Calculated properties

- Mo$_5$NbRh$_2$ (P-4m2, #115): PBEsol mean atomic volume 15.2 Å³ per atom
- lutetium oxide fluoride (LuOF) (R-3m, #166): HSE06 mean atomic volume 12.5 Å³ per atom